We ran r²SCAN on aluminum at the coincidence-lattice interface of rhodium (111) with the (0001) face of β-phase Si3N4 (1 solute per 1.56 nm², 25:3 surface unit cell match, twist angle 30°, Si3N4 strain 2% and 2%) (remark: not checked against measurements; an idealized interface, with no sites tried inside the Si3N4; the host has moments that may be an artifact; includes a transfer of charge that parted faces wouldn't have) and found that its free-surface segregation energy of a solute from a substitutional site in bulk Rh to the Si3N4 fracture surface (negative if bound) is 2.05 eV.